First-principles data

## bare Cu(111) surface relative to amorphous SiO2 with 4.1 OH nm⁻², initial uptake of HfI4 after the inhibitor (dimethylamino)trimethylsilane (100 Pa; a layer with a one-molecule gap in each cell wherever it stays), precursor partial pressure 10 Pa
transition-state theory on optB88-vdW//r2SCAN+rVV10 (no better than guessing on published processes) results
remark: r2SCAN+rVV10 missed its lab check on sticking probabilities; first steps on ideal surfaces, not a film's selectivity; one patch of a glass that a learned potential made; the reference surface relaxed to a lower form; the slab has a lower form; this approach missed its lab check on selectivity; uptake on Cu(111) may be too high; uptake on SiO2 may be too high
log10 of the uptake rate on Cu(111) over that on SiO2 (150 °C): 2.3
log10 of the uptake rate on Cu(111) over that on SiO2 (250 °C): 2.8